Simulation summary

Within transition-state theory on rev-vdW-DF2//r2SCAN+rVV10, the reaction [C2H3O2]* + MoO2Cl2 → Cl* + [C2H3O2]MoO2Cl* at a full inhibitor layer of acetic acid (bound by AcOH → C2H3O2* + ½ H2; 6.7 per nm²) on bare (111) face of copper (1.48 nm² periodic slab, gas held at 10 Pa) (remark: not checked against measurements; from a constrained structure, not a true saddle; the top may be a constrained point on the way into the layer; with estimated vibrations) is found to have a base-10 logarithm of the unimolecular rate constant from the adsorbed state in s⁻¹ at 400 °C of 7.3.
Within rev-vdW-DF2//r2SCAN+rVV10, the reaction Mo(CO)6 → Mo(CO)5* + CO* at a full inhibitor layer of octylphosphonic acid (bound by OctPO3H2 → PC8H18O3* + ½ H2; 5.0 per nm²) on pristine (100) surface of TiN (1.78 nm² supercell) (remark: not checked against measurements; a surface atom is drawn up, over an unknown barrier; from a constrained structure, not a true saddle) is found to have a transition-state energy referenced to the reactants at infinite separation of 5.85 eV and a ΔETS, inhibited minus uninhibited surface, each at its best site of 6.42 eV.
The reaction [C4H9S]* + Hf(NMe2)4 → NMe2* + [C4H9S]Hf(NMe2)3 (Hf(NMe2)4 = tetrakis(dimethylamido)hafnium) at a full inhibitor layer of butanethiol (bound by BuSH + OH* → C4H9S* + H2O; 5.5 per nm²) on hydroxyl-covered wurtzite ZnO(0001) (bridging OH coverage 5.6 nm⁻²) (1.44 nm² supercell) was studied in rev-vdW-DF2//r2SCAN+rVV10 (remark: not checked against measurements; from a constrained structure, not a true saddle; the polar slab has an unscreened field), where its transition-state energy referenced to the reactants at infinite separation equals 6.86 eV and its energy barrier with respect to the adsorbed state equals 7.34 eV.
Within transition-state theory on r2SCAN+rVV10, the reaction Ru(EtCp)2 → C14H17Ru* + H* (by C-H scission; Ru(EtCp)2 = bis(ethylcyclopentadienyl)ruthenium) at a full inhibitor layer of butylsilane (bound by SiH3(nBu) → SiC4H10* + H2; 6.3 per nm²) on bare (0001) face of ruthenium (1.57 nm² periodic slab, gas held at 10 Pa) (remark: not checked against measurements; a surface atom is drawn up, over an unknown barrier; from a constrained structure, not a true saddle; the reference layer relaxed to a lower form; with estimated vibrations) is found to have an Arrhenius activation energy referenced to the adsorbed state at 250 °C of 6.44 eV, a log₁₀ of the Arrhenius prefactor for the surface reaction starting from the adsorbed state, in s⁻¹, at 250 °C of 12.8, a base-10 logarithm of the unimolecular rate constant from the adsorbed state in s⁻¹ at 250 °C of -49.2 and a lg of the reactive collision probability at the surface at 250 °C of -61.9.
Within transition-state theory on ωB97M-V//r2SCAN+rVV10, the reaction [C2H3O2]* + MoO2Cl2 → Cl* + [C2H3O2]MoO2Cl* at a full inhibitor layer of acetic acid (bound by AcOH + OH* → C2H3O2* + H2O; 4.1 per nm²), less one molecule per cell, on amorphous MoO3 with 4.1 OH per nm² (a model of molybdenum's native oxide) (1.46 nm² cell, gas at 10 Pa) (remark: not checked against measurements; a structure isn't fully relaxed; from a constrained structure, not a true saddle; one patch of a glass that a learned potential made; the reference layer relaxed to a lower form; with estimated vibrations) is found to have a base-10 logarithm of the unimolecular rate constant from the adsorbed state in s⁻¹ at 400 °C of 8.8.
Tricarbonyl(cycloheptatriene)molybdenum adsorbed on amorphous HfO2 with 6.7 OH/nm² (1.19 nm² supercell) was studied in transition-state theory on ωB97M-V//r2SCAN+rVV10 (remark: not checked against measurements; one patch of a glass that a learned potential made), where its Arrhenius activation energy for molecular desorption (250 °C) equals 1.15 eV, its 150 °C rate constant for desorption as the intact molecule, as log10(k/s⁻¹) equals 4.7, its 250 °C rate constant for desorption as the intact molecule, as log10(k/s⁻¹) equals 7.3, its 350 °C rate constant for desorption as the intact molecule, as log10(k/s⁻¹) equals 9.1 and its 450 °C rate constant for desorption as the intact molecule, as log10(k/s⁻¹) equals 10.3.
Bis(1-dimethylamino-2-propoxo)copper adsorbed on a full inhibitor layer of (dimethylamino)trimethylsilane (bound by SiMe3(NMe2) + H* → SiC3H9* + C2H7N; 2.8 per nm²), less one molecule per cell, on amorphous SiO2 with 4.1 OH per nm² (1.45 nm² cell) was studied in HSE06-D3(BJ)//r2SCAN+rVV10 (remark: not checked against measurements; one patch of a glass that a learned potential made; the slab has a lower form), where its E_ads of the molecule (negative = bound) equals -1.13 eV.
The reaction N-H* + MoCl5 → N-MoCl4* + HCl at a full inhibitor layer of butyltrihydroxysilane (bound by Si(nBu)(OH)3 + NH2* → SiC4H11O3* + NH3; 3.4 per nm²) on amorphous Si3N4 with 4.3 NH2 and 4.3 NH per nm² (1.16 nm² cell) was studied in rev-vdW-DF2//r2SCAN+rVV10 (remark: not checked against measurements; a higher saddle may lie on the way; from a constrained structure, not a true saddle; its edge-sharing tetrahedra may be unusually reactive; its electronic state is in doubt; one patch of a glass that a learned potential made; the slab has a lower form), where its energy barrier with respect to the adsorbed state equals 3.06 eV.